| crystal | space group | functional | remark | ΔH$_{mix}$ relative to LaN (Fm$\bar{3}$m) and YN (Fm$\bar{3}$m) [meV atom⁻¹] |
|---|---|---|---|---|
| YLa$_{3}$N$_{4}$ | Pm$\bar{3}$m | PBEsol | doubtful: the cell and its end members may not have kept one structure | 60.35 |
| YLaN$_{2}$ | P4/mmm | PBE | - | 83.61 |
| LaY3N4 | Pm-3m | PBE | - | 69.15 |